Simulation summary

According to DFT (r2SCAN), Sc4MgAg (P4/mmm) (remark: metallic, and in good metals electrons carry most of the heat) has a bulk over shear modulus of 1.91, a longitudinal sound speed of 5.18 km/s, a transverse sound speed of 2.88 km/s, a mean sound speed of 3.21 km/s, a Debye temperature of 336 K and a minimum lattice thermal conductivity of 0.76 W/(m K).

At the DFT (r2SCAN) level, La3TiAl8 (R3m) shows an electrons per atom (filled shells, Al 3p) of 2.1 and a band centre from the Fermi level (filled shells, Al 3p) of -3.08 eV.

At the DFT (r2SCAN) level, CsCaCuH4 (P21/m) shows a bulk modulus of 24 GPa.

According to DFT (r2SCAN), Ti2PdIn (P4/mmm) has a formation energy of -0.40 eV/atom.

At the DFT (r2SCAN) level, In14GaSn (P4/mmm) (remark: elastically unstable) shows an elastic constant (C11) of 51.4 GPa, an elastic constant (C12) of 39.1 GPa, an elastic constant (C13) of 38.1 GPa, an elastic constant (C33) of 56.4 GPa, an elastic constant (C44) of 9.8 GPa and an elastic constant (C66) of -2.2 GPa.

At the DFT (r2SCAN) level, BiCoS2 (R-3m) shows a permittivity at 633 nm (ε1) of 2.2 and a permittivity at 633 nm (ε2) of 17.

According to hybrid DFT (HSE06), RbNaTcO4 (I-4) has a calculated least direct gap of 1.83 eV.

At the DFT (r2SCAN) level, La3TiN4 (Pmn21) shows a net magnetic moment of 0.10 μB/atom.

According to r2SCAN+SOC, cesium tin iodide (Pnma) has a valence spin splitting of 0.00 meV, a valence spin splitting coefficient α of 0.00 eV Å, a conduction spin splitting of 0.00 meV and a conduction spin splitting coefficient α of 0.00 eV Å.

At the DFT (r2SCAN) level, Y8SiSe3S3 (R-3m) shows a resistivity times mean free path along worst axis of 46.9 ×10⁻¹⁶ Ω m².

At the DFT (r2SCAN) level, Ir4CuB3 (Pmmm) shows a permittivity at 633 nm (ε1) of 5.7 and a permittivity at 633 nm (ε2) of 15.

At the DFT (r2SCAN) level, Y2MgSn2 (P4/mbm) shows a nearest neighbours (Sn–Sn) of 2.84 Å, a nearest neighbours (Mg–Sn) of 3.00 Å and a nearest neighbours (Y–Sn) of 3.08 Å.

According to DFT (r2SCAN), Rb2S2O3·H2O (C2/m) has a hole mass (along b) of 2.5 m_e, a hole mass (along a) of 14 m_e and a hole mass (normal to the ab plane) of 22 m_e.

According to DFT (r2SCAN), Y6Ag5Ga (Cmmm) has an electrons per atom (filled shells, Y 4d) of 2.1, a band centre from the Fermi level (filled shells, Y 4d) of -1.99 eV, an electrons per atom (filled shells, Ag 4d) of 9.7, a band centre from the Fermi level (filled shells, Ag 4d) of -5.26 eV, an electrons per atom (filled shells, Ga 4s) of 1.2 and a band centre from the Fermi level (filled shells, Ga 4s) of -6.32 eV.

At the r2SCAN+U shifted to the HSE06 gap level, FrMnGaF6 (Imma) shows an onset of direct absorption at 1 per μm of 5.60 eV, a calculated onset above band gap of 1.14 eV, an onset of direct absorption at 10 per μm of 8.20 eV, a direct absorption at 589 nm of 0.00 per μm and an efficiency of an ideal solar cell 0.5 μm thick by direct absorption of 0.0 %.

According to DFT (r2SCAN), Ti5Mn4In (P4/mmm) has a log moment slope with log volume of 6.00 and a hydrostatic bulk modulus of 98.7 GPa.